Simulation summary

- Sr2TeF2 [I4/mmm]: r2SCAN energy of formation -3.35 eV per atom
- Ba3UO6 [R-3]: r2SCAN+rVV10 energy of formation -3.31 eV per atom [measured: Ba3UO6 (phase not stated): formation enthalpy = -3210.4 kJ/mol (298.15 K, solution calorimetry)]